Computed values

DFT (r2SCAN) run on NbMo2WIr8Al4 in I4/mmm, no. 139 finished: crystallographic density Dx = 15.39 g/cm^3, mean nearest-neighbour (NN) spacing = 2.626 Å, unit cell dimension a = 5.709 Å, c lattice constant = 14.00 Å, average distance between W and its 12 nearest neighbours = 2.789 Å, average distance between Nb and its 12 nearest neighbours = 2.802 Å